DFT results

| Compound | Space group | Theory | Remark | one-shot GW bandgap before subtracting the exciton binding energy [eV] |
|---|---|---|---|---|
| orthorhombic Cd2Ca3O5 | Immm, orthorhombic | G0W0 from r²SCAN, before the exciton | - | 3.78 |
| monoclinic Ca4H8N2 | Cm, monoclinic | G0W0 from r²SCAN, before the exciton | - | 4.03 |
| rhombohedral C4H2BN | R3m, rhombohedral | G0W0 from r²SCAN, before the exciton | - | 4.83 |
| W3Te2Se4 | Cm | G0W0 from r²SCAN, before the exciton | - | 1.44 |
| hexagonal Mo3Zn2O8 | P6_3mc, hexagonal | G0W0 from r²SCAN, before the exciton | - | 2.93 |
| triclinic GaIn5TlO9F3 | P1, triclinic | G0W0 from r²SCAN, before the exciton | - | 2.78 |
| TiSn3O8 | P2/c | G0W0 from r²SCAN, before the exciton | - | 4.25 |
| Dy4O5Se | P-3m1 | G0W0 from r²SCAN, before the exciton | 4f levels left out | 4.07 |
| tetragonal Ga2ZnGeP4 | I-42m, tetragonal | G0W0 from r²SCAN, before the exciton | - | 2.17 |
| orthorhombic AlMg2Ge2P5 | C222_1, orthorhombic | G0W0 from r²SCAN, before the exciton | - | 2.36 |
| Zn2SiO4-IV | - | G0W0 from r²SCAN, before the exciton | - | 5.65 |
| monoclinic TiSi2O6 | C2, monoclinic | G0W0 from r²SCAN, before the exciton | - | 7.71 |